Calculated properties

[PBEsol] CsRb2MgCl5 (space group #71): shear modulus (Hill average) = 9.57 GPa, Young's modulus (Hill average) = 24.74 GPa, Poisson's ratio (Hill average) = 0.293, longitudinal speed of sound in a polycrystal = 3.288 km/s, transverse speed of sound in a polycrystal = 1.780 km/s